Simulation summary

Formula	Space group	System	Functional	Result
ordered PrB2O4I0.5Cl0.5(001)	P-1	-	r²SCAN+rVV10	γ_surf 0.2 J m-2
InSb4ScSr3	P2_12_12_1	-	r²SCAN	net spin moment 0.0 μB/atom
FeHfP	Pnma	-	PBEsol	ΔH_f -1.2 eV atom⁻¹
GaO5Sr2Y	P2_1/c	-	r²SCAN+U	ΔH_f -3.1 eV atom⁻¹
MnN2Si	I-42d	double counting: fixed, bands: r2scan, kelvin: 600	r²SCAN+DMFT at 600 K with a fixed double counting	share of the density of states projected onto magnetic ions at the poorer gap edge in dynamical mean-field theory (0 if there is no gap or a wide band sets it) 41 %; mean persistent Mn moment (DMFT) 4.52 μB
Bi2O6TiZn	R3	-	G0W0 with spin-orbit coupling	calculated energy gap 3.9 eV
Ba2Ge2Bi	P21/m	-	r²SCAN	calculated energy gap 0.0 eV
Al2MnNi3	P4/mmm	-	r²SCAN	mass density 6.60 g cm⁻³; decomposition energy ΔE_d (compound minus competing phases) 30 meV/atom; E_coh 4.59 eV atom⁻¹; N(E_F) 0.50 per eV per atom